Simulation summary

r2SCAN+rVV10 gives Ca adatom on freestanding 1T-PtSe2 (monolayer) with an isolated Pt vacancy (remark: not checked against measurements; the atom pulls one of the sheet's from its place; leaving the opening costs more) a ΔE‡ for downward passage through the sheet, relative to the landing site on the upper face of 1.65 eV and a permeation barrier through the sheet from the lower side, relative to the adsorption site where the atom lands of 1.42 eV.

HSE06+rVV10 on r2SCAN+rVV10 geometries predicts that one Hf atom on suspended single-layer 1H-MoSe2 with a vacancy cluster of one Mo plus its six nearest-neighbour Se atoms (remark: not checked against measurements; the empty opening is metastable; a trap on the path costs more to leave; leaving the opening costs more; this method shows no barrier at that structure) has a penetration barrier through the sheet from the landing site of -0.08 eV.

r2SCAN+rVV10 gives isolated Cd atom on substrate-free 1H-MoTe2 single layer with a through-thickness Te divacancy, one Te atom missing from each face at the same lateral site (remark: not checked against measurements; may not be converged; a trap on the path costs more to leave) a penetration barrier through the sheet from the landing site of 0.65 eV.

r2SCAN+rVV10 gives free-standing defect-free H-phase MoS2 monolayer with one Ta adatom, at 6% biaxial tensile strain (remark: not checked against measurements; the top is a crossing of two electronic states; a trap on the path costs more to leave) a penetration barrier through the sheet from the landing site of 1.29 eV.

RPBE on r2SCAN+rVV10 geometries predicts that one Cd atom on substrate-free monolayer 1H-WS2 with an isolated O_S point defect in the top S sublayer (remark: not checked against measurements) has a ΔE‡ for downward passage through the sheet, relative to the landing site on the upper face of 9.25 eV and a permeation barrier through the sheet from the lower side, relative to the adsorption site where the atom lands of 9.33 eV.

r2SCAN+rVV10 gives 1T-TiS2 monolayer, free-standing, with one top-side S point vacancy and one Nb atom (remark: not checked against measurements; a trap on the path costs more to leave; assumes that the spin changes freely) a ΔE‡ for downward passage through the sheet, relative to the landing site on the upper face of 0.63 eV and a permeation barrier through the sheet from the lower side, relative to the adsorption site where the atom lands of 1.25 eV.

rev-vdW-DF2 on r2SCAN+rVV10 geometries predicts that Cs/1H-MoSe2 free-standing monolayer with a four-Se vacancy cluster made of two adjacent empty columns (one Cs atom) (remark: not checked against measurements) has a penetration barrier through the sheet from the landing site of 2.83 eV.

HSE06-D3(BJ) on r2SCAN+rVV10 geometries gives a single Cl atom on a freestanding 1H-WSe2 monolayer with one Se vacancy in the top surface (remark: r2SCAN+rVV10 missed the one such barrier measured; bonds of the sheet break open; the atom probably desorbs more easily than it passes; partly strain, at r2SCAN+rVV10's lattice constant) a ΔE‡ for passage from above, landing-site reference of 7.25 eV and a permeation barrier from below, referenced to the landing site of 4.97 eV.